We ran ωB97M-V/SMD//B3LYP-D4 with no outer waters on the aqueous [Co(H2PO4)2(H2O)4] complex (octahedral, quartet, ligand bound by 2 phosphoryl O, protonated at phosphoryl O ×4; ligand, in any protonation state: phosphate) and found that its lowest Wiberg bond order from Co to the ligand's phosphoryl O is 0.17, its highest Wiberg bond order from Co to the ligand's phosphoryl O is 0.18, its min. Co–O(aqua) Wiberg bond order (WBO) is 0.15 and its largest Co–O(water) Wiberg bond index is 0.16.